{"compound": "O-MoOF3*-bearing amorphous SiO2 surface with 4.1 OH per nm², made by O-H* + MoOF4 → O-MoOF3* + HF", "system": "reaction MoOF3* + H2 → MoHF3(OH)*, 1.45 nm² cell, gas at 10 Pa", "method": "transition-state theory on HSE06-D3(BJ)//r2SCAN+rVV10", "remark": "not checked against measurements; one patch of a glass that a learned potential made; the slab has a lower form; with estimated vibrations", "decadic logarithm of the rate coefficient in s⁻¹ for reaction out of the adsorbed state at 250 °C": -13.8}